Task: estimate the r2SCAN result for tetragonal intermetallic ScMgSn2 [P4/mmm, No. 123].
Answer: unscreened plasma energy of free electrons 6.29 eV, least unscreened plasma energy over polarisations 5.45 eV, lowest plasmon 13.68 eV, plasmonic quality −ε1/ε2 at 633 nm 0.56, sunlight absorbed by an opaque piece 31 % and daylight through a 10 nm film 24 %

Q: What does r2SCAN give for tetragonal barium iridium silicide BaIr2Si2 [I4/mmm, No. 139]?
A: The unscreened plasma energy of free electrons is 3.37 eV, the least unscreened plasma energy over polarisations is 2.89 eV, the lowest plasmon is 8.92 eV, the sunlight absorbed by an opaque piece is 53 %, the daylight through a 10 nm film is 39 % and the width of hyperbolic range is 0.00 eV.

Task: estimate the r2SCAN result for cubic intermetallic Mn2VGa [Fm-3m, No. 225].
Answer: unscreened plasma energy of free electrons 4.30 eV, lowest plasmon 7.19 eV, sunlight absorbed by an opaque piece 49 %, daylight through a 10 nm film 26 % and mean interband ε2 from 800 to 2500 nm 17

Q: What does r2SCAN give for La4AuZn3 [P4/mmm]?
A: The unscreened plasma energy of free electrons is 3.87 eV, the least unscreened plasma energy over polarisations is 2.95 eV, the lowest plasmon is 11.76 eV, the plasmonic quality −ε1/ε2 at 633 nm is 0.28, the sunlight absorbed by an opaque piece is 37 % and the daylight through a 10 nm film is 23 %.

Q: What does r2SCAN give for orthorhombic nickel zinc boride Ni6ZnB2 [Immm, No. 71]?
A: The unscreened plasma energy of free electrons is 2.77 eV, the least unscreened plasma energy over polarisations is 2.42 eV, the lowest plasmon is 19.51 eV, the plasmonic quality −ε1/ε2 at 633 nm is 0.30, the sunlight absorbed by an opaque piece is 35 % and the daylight through a 10 nm film is 22 %.

Task: estimate the r2SCAN result for cubic intermetallic LaYbZn2 [Fm-3m, No. 225].
Answer: unscreened plasma energy of free electrons 3.94 eV, lowest plasmon 10.73 eV, plasmonic quality −ε1/ε2 at 633 nm 0.09, sunlight absorbed by an opaque piece 37 %, daylight through a 10 nm film 23 % and mean interband ε2 from 800 to 2500 nm 37

Q: What does r2SCAN give for orthorhombic intermetallic Co3Ni [Pmm2, No. 25]?
A: The unscreened plasma energy of free electrons is 6.77 eV, the least unscreened plasma energy over polarisations is 6.52 eV, the plasmonic quality −ε1/ε2 at 633 nm is 0.27, the sunlight absorbed by an opaque piece is 30 %, the daylight through a 10 nm film is 12 % and the width of hyperbolic range is 0.00 eV.

Task: estimate the r2SCAN result for FeCo2Ni [P4/mmm].
Answer: unscreened plasma energy of free electrons 7.10 eV, least unscreened plasma energy over polarisations 6.91 eV, lowest plasmon 11.82 eV, plasmonic quality −ε1/ε2 at 633 nm 0.33, sunlight absorbed by an opaque piece 33 % and daylight through a 10 nm film 21 %

Task: estimate the r²SCAN+rVV10 result for rhombohedral yttrium bismuth arsenide Y2BiAs [R-3m, No. 166].
Answer: unscreened plasma energy of free electrons 2.37 eV, least unscreened plasma energy over polarisations 2.23 eV, lowest plasmon 15.60 eV, sunlight absorbed by an opaque piece 61 %, daylight through a 10 nm film 41 % and width of hyperbolic range 0.00 eV

Task: estimate the r2SCAN result for ScHfGe2 [Amm2].
Answer: unscreened plasma energy of free electrons 3.49 eV, least unscreened plasma energy over polarisations 2.61 eV, lowest plasmon 17.56 eV, sunlight absorbed by an opaque piece 49 %, daylight through a 10 nm film 26 % and width of hyperbolic range 0.00 eV

Q: What does r2SCAN give for monoclinic intermetallic Ca3NiAu [C2/m, No. 12]?
A: The unscreened plasma energy of free electrons is 2.77 eV, the least unscreened plasma energy over polarisations is 2.64 eV, the lowest plasmon is 10.42 eV, the plasmonic quality −ε1/ε2 at 633 nm is 0.76, the sunlight absorbed by an opaque piece is 37 % and the daylight through a 10 nm film is 43 %.

Q: What does r²SCAN+rVV10 give for tetragonal intermetallic La2GaBi4 [P-4m2, No. 115]?
A: The unscreened plasma energy of free electrons is 4.28 eV, the least unscreened plasma energy over polarisations is 1.04 eV, the lowest plasmon is 13.18 eV, the sunlight absorbed by an opaque piece is 43 %, the daylight through a 10 nm film is 23 % and the width of hyperbolic range is 0.56 eV.

Q: What does r2SCAN give for Ca2Ir2Ge [C2/c]?
A: The unscreened plasma energy of free electrons is 2.12 eV, the least unscreened plasma energy over polarisations is 1.17 eV, the lowest plasmon is 13.44 eV, the sunlight absorbed by an opaque piece is 54 %, the daylight through a 10 nm film is 30 % and the width of hyperbolic range is 0.00 eV.

Q: What does r2SCAN give for orthorhombic hafnium tantalum antimonide HfTa2Sb [Cmcm, No. 63]?
A: The unscreened plasma energy of free electrons is 3.25 eV, the least unscreened plasma energy over polarisations is 1.68 eV, the lowest plasmon is 19.72 eV, the sunlight absorbed by an opaque piece is 45 %, the daylight through a 10 nm film is 26 % and the width of hyperbolic range is 0.00 eV.

Q: What does r2SCAN give for CrCo2Rh [I-4m2]?
A: The unscreened plasma energy of free electrons is 5.00 eV, the least unscreened plasma energy over polarisations is 4.61 eV, the lowest plasmon is 10.78 eV, the plasmonic quality −ε1/ε2 at 633 nm is 0.02, the sunlight absorbed by an opaque piece is 34 % and the daylight through a 10 nm film is 12 %.

Task: estimate the r2SCAN result for cubic Nb6GeSb [Pm-3, No. 200].
Answer: unscreened plasma energy of free electrons 3.06 eV, lowest plasmon 20.50 eV, sunlight absorbed by an opaque piece 39 %, daylight through a 10 nm film 17 % and mean interband ε2 from 800 to 2500 nm 48